Simulation summary

MgCd2ZnTe2S2 (Cmm2, no. 35) was studied in PBEsol, where its electron effective mass m* equals 0.12 mₑ.

Within DSH, a neutral oxygen monovacancy (4-fold site) in CaFeGaO4 (calcium iron gallium oxide) (Cmcm, no. 63) (supercell size: 28 atoms) is found to have a calculated HOMO-LUMO energy gap ΔEHL of 2.446 eV, a net magnetic moment of the simulation cell (spin only) of 2 μ_B and a maximum local spin moment of 4.269 μ_B.

Within HSE06, a slab model of the (101) surface of Ti-Hg compound TiHg (thickness ~14 Å, Pd replacing the outermost Hg atoms) (remark: doubtful) is found to have a workfunction of 3.84 eV.

Within r2SCAN, hafnium on the tin site in Cu-Sn compound Cu3Sn (P63/mmc, no. 194) (substituted fraction x = 1/6) is found to have an electronic density of states near the Fermi level (within about 0.4 eV) of 0.295 states/eV per atom.

Within MS-PBEl, the Ti-Ta compound Ti8Ta (I4/mmm, no. 139) (remark: doubtful: it includes the strain energy of another functional's geometry) is found to have a formation energy from the elements of 0.08 eV/atom.

Manganese on the germanium site in GeS2 (I-42d, no. 122) (substituted fraction x = 1/10) was studied in PBEsol, where its calculated HOMO-LUMO energy gap ΔEHL equals 0.000 eV.

Within HISS, the Co-Pd-Ni compound Co2PdNi2 (I4/mmm, no. 139) is found to have a magnetic moment per atom of 1.21 μB/atom.

Within HSE06, a neutral nickel monovacancy (site 1 of 3) in Cr-Rh-Ni compound CrRh2Ni5 (Pbam, no. 55) (supercell size: 32 atoms) is found to have an electronic density of states near the Fermi level (within about 0.4 eV) of 0.401 states/eV per atom, a near-EF spin polarization of -14.14 % and a maximum local spin moment of 3.093 μ_B.

Within r2SCAN, the (0001) surface of PtCu3 (P63/mmc) (4.2 Å film) is found to have a surface energy σ of 1.61 J/m^2.

Within LDA, lead on the indium site (site 1 of 2) in Cu-In compound Cu15In4 (P4/mmm, no. 123) (12.5% Pb doping) (remark: doubtful) is found to have an electronic density of states near the Fermi level (within about 0.4 eV) of 0.335 states/eV per atom.

The (110) surface plane of V-W-Rh compound V2WRh (P4/mmm, no. 123) (t_film = 8.6 Å) was studied in r2SCAN, where its electronic density of states near the Fermi level (within about 0.2 eV) equals 0.933 states/eV per atom.

The (001) surface plane of Ba5P4 (barium phosphide) (Cmce, no. 64) (t_film = 12.5 Å) was studied in r2SCAN, where its valence band maximum below the vacuum level equals 2.01 eV.